Q: What does evGW0@PBEsol give for GaAlAs2 (P3m1)?
A: The computed band gap is 1.72 eV.